The reaction 1/2 Br2(g) → Br(surface) on clean Cu(100) surface after uptake of 3.9 Br atoms/nm² (A = 1.01 nm² per surface cell) was studied in r²SCAN+rVV10 (remark: this method missed its lab check), where its mean energy change of the reaction on going from zero to this coverage equals -2.40 eV and its average ΔE of reaction over the coverage range from 1.0 per nm² to the present coverage equals -2.41 eV. Within HSE06//r²SCAN+rVV10, the reaction Cl(g) → Cl(surface) on Cl-adsorbed Si(100) (θ = 8.5 Cl/nm², clean starting surface: p(2×2), buckled dimers) (A = 1.18 nm² per surface cell) (remark: r2SCAN+rVV10 missed its lab check on metals; a rebuilt layer, which a real surface needn't reach) is found to have a mean energy change of the reaction on going from zero to this coverage of -3.56 eV. The reaction 1/2 I2(g) → I(surface) on initially bare Al(111), after adsorbing 3.6 I per nm² (0.83 nm² cell) was studied in RPBE//r²SCAN+rVV10 (remark: r2SCAN+rVV10 missed its lab check), where its mean energy change of the reaction on going from zero to this coverage equals -1.02 eV and its average ΔE of reaction over the coverage range from 1.2 per nm² to the present coverage equals -1.01 eV. Within HSE06//r²SCAN+rVV10, the reaction O(surface) + 1/2 S2(g) → S(surface) + 1/2 O2(g) on initially bare amorphous HfO2, after replacing 2.5 O per nm² by S (1.20 nm² cell) (remark: not checked against measurements; a rebuilt layer, which a real surface needn't reach; one patch of a glass that a learned potential made) is found to have a mean energy change of the reaction on going from zero to this coverage of 1.45 eV. Within rev-vdW-DF2//r²SCAN+rVV10, the reaction HCl(g) → HCl(surface, split or whole) on initially bare AlN(10-10), after adsorbing 9.7 HCl per nm² (0.93 nm² cell) (remark: not checked against measurements; a rebuilt layer, which a real surface needn't reach) is found to have a mean energy change of the reaction on going from zero to this coverage of -2.15 eV and an average ΔE of reaction over the coverage range from 6.5 per nm² to the present coverage of -0.44 eV. Within HSE06//r²SCAN+rVV10, the reaction N(surface) + 3/2 F2(g) → 3 F(surface) + 1/2 N2(g) on rearranged form of amorphous Si3N4 with F and NH, after replacing 5.2 N per nm² by 3 F each (A = 1.16 nm² per surface cell) (remark: not checked against measurements; a rebuilt layer, which a real surface needn't reach; its edge-sharing tetrahedra may be unusually reactive; one patch of a glass that a learned potential made) is found to have a mean energy change of the reaction on going from zero to this coverage of -10.70 eV. Within RPBE//r²SCAN+rVV10, the reaction S(g) → S(surface) on clean Mo(110) surface after uptake of 14.3 S atoms/nm² (A = 0.84 nm² per surface cell) (remark: r2SCAN+rVV10 missed its lab check; a rebuilt layer, which a real surface needn't reach) is found to have a mean energy change of the reaction on going from zero to this coverage of -4.38 eV. Within rev-vdW-DF2//r²SCAN+rVV10, the reaction O(surface) + H2S(g) → S(surface) + H2O(g) on initially bare anatase TiO2(101), after replacing 3.4 O per nm² by S (A = 1.16 nm² per surface cell) (remark: not checked against measurements) is found to have a mean energy change of the reaction on going from zero to this coverage of 0.23 eV and an average ΔE of reaction over the coverage range from 2.6 per nm² to the present coverage of 0.27 eV. Within rev-vdW-DF2//r²SCAN+rVV10, the reaction OH(surface) + 1/2 Cl2(g) → Cl(surface) + 1/2 O2(g) + 1/2 H2(g) on wurtzite ZnO(0001) hydroxylated with 5.6 bridging OH per nm², after substitution of 3.7 OH per nm² by Cl (A = 1.08 nm² per surface cell) (remark: not checked against measurements; the polar slab has an unscreened field) is found to have a mean energy change of the reaction on going from zero to this coverage of 0.56 eV. The reaction H(surface) + 1/2 Cl2(g) → Cl(surface) + 1/2 H2(g) on Si0.5Ge0.5(100)-(2×1) with one H on each dimer atom, after exchanging 1.6 H per nm² for Cl (A = 1.23 nm² per surface cell) was studied in RPBE//r²SCAN+rVV10 (remark: r2SCAN+rVV10 missed its lab check on metals; one random arrangement of the alloy), where its mean energy change of the reaction on going from zero to this coverage equals -1.57 eV. The reaction I(g) → I(surface) on clean Ir(111) surface after uptake of 3.9 I atoms/nm² (A = 0.76 nm² per surface cell) was studied in r²SCAN+rVV10 (remark: this method missed its lab check), where its mean energy change of the reaction on going from zero to this coverage equals -3.22 eV.